First-principles data

With DD-r2SCANH with spin-orbit coupling, we obtain for BaScO2(OH) in Pm a calculated bandgap energy of 5.7 eV.
With HSE06, we obtain for Mo2BiCsO8 in P-3m1 a calculated bandgap energy of 4.7 eV.